Calculated properties

compound & space group & theory & remark & net magnetization [μ_B/atom] \\
\hline
Co6InN3 & Cmmm & DFT-r2SCAN & the magnetic order is undecided & 1.09 \\